Computed values

crystal; space group; case; theory; remark; result
an extra Li atom in amorphous TaC; -; relaxed from the largest voids, mean over sites; DFT-r2SCAN; "this method missed its lab check; a learned potential made the glass; the glass settled further at some sites; an estimate, as the glass settled further at some sites; single hops understate the barrier to diffusion"; E_sol at the TS of the minimum-barrier hop (vs. bulk Li) 0.68 eV
amorphous In-Ga-O with In:Ga = 1:2; -; "O atom (bonded to 2 In and 1 Ga; to 2 In and 2 Ga without the defect; 2.24 Å from the defect) at an O vacancy (charge +2; the missing O was bonded to 2 In and 2 Ga; nearest metals Ga at 2.3 Å, In at 2.4 Å, Ga at 2.4 Å, In at 2.4 Å and Ga at 3.3 Å)"; DFT-r2SCAN; "not checked against measurements; a learned potential made the glass; without the cell's charged background, about 0.2 eV higher per unit of positive charge; with the core hole its sign may differ"; "initial-state ΔBE(O 1s) vs. the O mean in the defect-free film -0.01 eV; initial-state chemical shift of the O 1s XPS binding energy from the same atom's defect-free value 0.28 eV"
wurtzite beryllium oxide; P63mc; O vacancy next to a Li-for-Be substitution, energetically preferred configuration in each charge state; DFT-r2SCAN; not checked against measurements; "minimum principal component of the elastic dipole tensor, charge state -1, Fermi level at the valence band maximum (positive for expansion) -2.2 eV; elastic dipole P_mid (intermediate eigenvalue, positive for outward expansion of the crystal), charge -1, E_F = VBM 5.3 eV; highest principal component of the elastic dipole tensor, P_max (charge state -1, Fermi level at the valence band maximum, positive for expansion of the host) 6.7 eV"
(110) surface of silicon with every outermost atom terminated by a single hydrogen atom; -; etch step (*Si)(*SiH)2Si(NH2) + H2O(g) → (*Si)(*SiH)Si(NH2)(OH) + *SiH2 (H2O breaking the Si-Si chain bond), 1.25 nm² slab model; HSE06-D3(BJ)//r²SCAN+rVV10 with a ωB97M-V cluster correction; r2SCAN+rVV10 missed its lab check on barriers; "forward barrier from the adsorbed state 2.40 eV; transition-state energy relative to the separated reactants 2.13 eV; back-reaction barrier 1.91 eV"
tetragonal (P42/nmc) Hf0.75Zr0.25O2:Gd with Gd at a cation-site fraction of 12.5% and compensating V_O at an O-site fraction of 3.12%; -; zero pressure, one Hf21Zr7Gd4O62 SQS; DFT (LDA); "the same calculation in r2SCAN+rVV10 missed its lab check; the cell is held, and may deform if free; linear only in small fields; nearer to cubic than to tetragonal"; "one third of the trace of the static dielectric tensor at fixed strain 33.3; lowest principal static κ at fixed strain 26.0; middle principal static relative permittivity at fixed strain 34.6; highest principal static relative permittivity at constant strain 39.2"
amorphous-phase InGaZnO4; -; "In atom (bonded to 6 O; 3.75 Å from the defect) at an O vacancy with one H 3.5 Å away (charge -1; as H on metal; the missing O was bonded to 3 In and 1 Ga; the metals nearest to the vacant site are In at 1.6 Å, In at 1.8 Å, In at 2.2 Å, Zn at 3.5 Å and Ga at 3.6 Å)"; DFT-r2SCAN; "not checked against measurements; a learned potential made the glass; metals trap two of the electrons, and in HSE06 such forms are almost never as stable as charge +1; without the cell's charged background, about 0.2 eV higher per unit of positive charge; with the core hole its sign may differ"; "initial-state ΔBE(In 1s) vs. the In mean in the defect-free film -0.06 eV; initial-state chemical shift of the In 1s XPS binding energy from the same atom's defect-free value 0.04 eV"
tetragonal SrTiO3; I4/mcm; Cu on Ti's site, net spin 2 μB at charge -1 and 1 μB at charge -2; DFT-HSE06; "depends on the cell's size; may include a distortion of the host itself"; "transition level ε(−/2−) measured from the VBM 1.24 eV; transition level ε(−/2−) measured down from the CBM 2.11 eV"
otherwise clean InP(111)A-2×2; -; "reaction AsH3(g) + Cl* → AsH2* + HCl(g) (exchange with a surface group; the molecule's H atom bonds to the surface group's Cl atom, and the rest of the molecule stays on the surface) at a surface In atom, a neighbouring P bears H, 1.80 nm² cell"; transition-state theory on RPBE//r²SCAN+rVV10; "not checked against measurements; the barrier may be largely the molecule's release from another site; the saddle may be that of another motion"; "lg(r/s⁻¹) per free surface site, gas → TS, 1 Torr, 400 °C -4.4; lg(r/s⁻¹) per free surface site, gas → TS, 1 Torr, 550 °C -2.9; lg(r/s⁻¹) per free surface site, gas → TS, 1 Torr, 700 °C -1.9"
amorphous Ga-Zn-O with Ga:Zn = 1:1; -; Ga atom (bonded to 4 O at 1.80 to 1.90 Å), pristine, quenched model 8; r²SCAN with semicore states; "such values missed their lab check; a learned potential made the glass"; nuclear quadrupole coupling constant C_Q of ⁷¹Ga 22.6 MHz
bilayer of GaSe-type Ga2SeTe (Te-Ga-Ga-Se from the bottom) on ZrSe2 in AbC BccB stacking; -; stacking sequence read from the bottom up, capital letters denote anions, lattice-matched by strain; rev-vdW-DF2; "not checked against measurements; rough, as the gap is nearly or fully closed"; "VBM relative to the vacuum level above -5.289 eV; conduction band minimum relative to the top vacuum level -5.301 eV"
Mo-doped rutile GeO2 (P42/mnm) with 2.08% of the Ge sites substituted (7.5×10²⁰ cm⁻³); -; neutral dopants arranged periodically, fixed undoped r2SCAN cell, without spin-orbit interaction; TASK on r²SCAN geometries; not checked against measurements; "theoretical mean position of the lowest majority-spin Mo d level in the band gap above the VBM 1.21 eV; theoretical bottom of the lowest majority-spin Mo d level in the gap (above the valence band edge) 1.21 eV; theoretical upper edge of the lowest majority-spin Mo d gap state, relative to the VBM 1.22 eV; occupation of the lowest majority-spin Mo d level in the band gap 100 %; share on Mo of the lowest majority-spin Mo d level in the gap 80 %"
near-interface As vacancy complexed with 2 H atoms at Al2O3/cation-terminated In0.5Ga0.5As(001); -; 2.0 Å beneath interface 1 in In0.5Ga0.5As, upper cation-terminated (001) In0.5Ga0.5As–Al2O3 interface; DFT-r2SCAN; "one site in one model; this method missed its lab check"; "O–H bond length in charge state +1 0.991 Å; harmonic O-H bond-stretching frequency, q = +1 3184 cm⁻¹; anharmonic ν(O-H), q = +1 2829 cm⁻¹; harmonic O-D bond-stretching wavenumber, charge state q = +1 2318 cm⁻¹; anharmonic O–D stretching-mode wavenumber (q = +1) 2133 cm⁻¹"
amorphous 3:2:1 indium-gallium-zinc oxide; -; O atom (neighbours Ga at 1.92 Å (which has 5 O), In at 2.17 Å (6 O), In at 2.20 Å (5 O), In at 2.32 Å (5 O)), pristine, quenched model 1, 1 eV broadening, energies calibrated against the measured ZnO peak; r²SCAN with half a core hole; "such values missed their lab check; a learned potential made the glass"; "O K-edge onset energy (σ = 0.25 Mb) 531.96 eV; O K-edge XAS centroid (528–548 eV) 538.67 eV; energy position of peak 1 of 3 in the O K-edge X-ray absorption near-edge structure 533.7 eV; O K-edge photoabsorption peak location (no. 2 of 3) 538.4 eV; position of the 3rd of 3 oxygen K-edge X-ray absorption peaks 540.7 eV"
α-alumina; R-3c; O vacancy next to an Y-for-Al substitution, defect charge of +2; DFT-r2SCAN; -; "Bader charge on a single O atom at 2.8 Å from the defect centre -1.67 e; Bader charge on a single Al atom at 2.8 Å from the defect centre 2.48 e; Bader charge on a single O atom at 3.1 Å from the defect centre -1.58 e; Bader charge on a single O atom at 3.2 Å from the defect centre -1.69 e; Bader charge on a single Al atom at 3.4 Å from the defect centre 2.46 e; q_Bader(O) for one atom 3.6 Å from the defect center (lower of 2 distinct values at this distance) -1.67 e"
V2N (divanadium nitride); P-31m; Au interstitial; DFT-r2SCAN; -; "Bader charge on Au -1.51 e; Au site moment, m(Au) 0 μ_B; Ω_rel 22.4 Å3; shortest gold-vanadium distance 2.32 Å"
amorphous 1:2:1 indium-gallium-zinc oxide; -; O atom (neighbours Ga at 1.81 Å (which has 4 O), Zn at 2.01 Å (4 O), Zn at 2.06 Å (5 O), In at 2.24 Å (7 O)), pristine, quenched model 5, 1 eV broadening, energies calibrated against the measured ZnO peak; r²SCAN with half a core hole; "such values missed their lab check; a learned potential made the glass"; "O K-edge onset energy (σ = 0.25 Mb) 532.21 eV; O K-edge XAS centroid (528–548 eV) 539.24 eV; energy position of peak 1 of 4 in the O K-edge X-ray absorption near-edge structure 533.3 eV; O K-edge photoabsorption peak location (no. 2 of 4) 536.4 eV; position of the 3rd of 4 oxygen K-edge X-ray absorption peaks 537.9 eV; O K-edge XANES peak energy (peak 4 of 4) 540.1 eV"